DFT results

Formula	Space group	Method	Bulk elastic modulus [GPa]
Sr2CuAl2	Immm, orthorhombic	r2SCAN	37
Sr3TaO6	P21/c, monoclinic	r2SCAN	106